Calculated properties

Formula & System & Theory & Remark & ¹⁷⁷Hf Fermi contact hyperfine interaction [MHz] & Axial hyperfine constant b of hafnium-177 with A∥ = a + 2b [MHz] \\
\hline
m-hafnium(IV) oxide & substitutional F impurity at the O site paired with a vacant O site, charge 0, spin 1/2, on the O site with 4 Hf at a mean 2.20 Å and the O site with 3 Hf at a mean 2.08 Å, about C1 symmetry, nucleus: Hf with 6 O at 2.08 to 2.23 Å, 3.28 Å from the atom with the most spin & PBEsol on HSE06 geometries & hardly checked against measurements for such a metal; the orbital term is left out, and may be large; the isotropic part lacks core polarization & -11.7 & 6.31 \\